Computed values

NiSiGe (P4/mmm, no. 123), SL with (m, n) = (2, 2) | HSE | calculated E_gap: 0.00 eV
Nb5RuSiGe (P-4m2, no. 115), SL with (m, n) = (2, 2) | r²SCAN | density ρ: 8.603 g/cc | mean distance to the closest neighbouring atom: 2.586 Å | cell length a: 5.050 Å | c: 10.09 Å | mean interatomic distance between germanium and its 12 nearest neighbouring atoms: 2.830 Å | mean interatomic distance between silicon and its 12 nearest neighbouring atoms: 2.814 Å